Calculated properties

With LDA, we obtain for Y6Ag4AlGa in C2/m (remark: doubtful: it includes the strain energy of another functional's geometry) a formation energy of -0.40 eV per atom.
Calculations on Zn2Mo3O8 in P63mc with r²SCAN+D3(BJ) (remark: doubtful: this method may have relaxed the cell to another structure than the given one) yield a formation energy of -1.94 eV per atom.
With PET-OMAD-S (machine-learned potential), we obtain for Y2SiS in I41/amd a formation energy of -1.50 eV per atom.
Calculations on Zn2Hg2S3Se in Pm with PBEsol yield a formation energy of -0.47 eV per atom.
Calculations on ZrPt2S2Se4 in Cm with rVV10 yield a formation energy of -0.72 eV per atom.
With vdW-DF3-opt2, we obtain for RuAl2 in I4/mmm a formation energy of -0.64 eV per atom.
With LDA, we obtain for Ga5AlP5Sb in Pmm2 a formation energy of -0.36 eV per atom.
Calculations on BaSc2S3 in P-3m1 with vdW-DF3-opt2 (remark: doubtful: it includes the strain energy of another functional's geometry) yield a formation energy of -2.10 eV per atom.
Calculations on Mn3Cr2Fe3Co3Si5 in R3m with OFR2 (remark: doubtful: it includes the strain energy of another functional's geometry) yield a formation energy of -0.36 eV per atom.
Calculations on V2Se in P4/nmm with PET-OMAD-S (machine-learned potential) (remark: doubtful: it includes the strain energy of another functional's geometry) yield a formation energy of -0.51 eV per atom.
Calculations on YSc2N in R-3m with HSE06 (remark: doubtful: it includes the strain energy of another functional's geometry) yield a formation energy of -0.91 eV per atom.
Calculations on Hf3AlN in Cmcm with PET-OMAD-S (machine-learned potential) yield a formation energy of -1.04 eV per atom.
Calculations on CsInBr3 in P-1 with PBEsol yield a formation energy of -1.35 eV per atom.
Calculations on Rb2PbSnGeSe4 in Cm with r2SCAN yield a formation energy of -0.80 eV per atom.
Calculations on YCuBC in P4/nmm with SevenNet-0 (machine-learned potential) yield a formation energy of -0.43 eV per atom.
With MS0, we obtain for K2Pb2Ge2O7 in P-3 (remark: doubtful: it includes the strain energy of another functional's geometry) a formation energy of -1.73 eV per atom.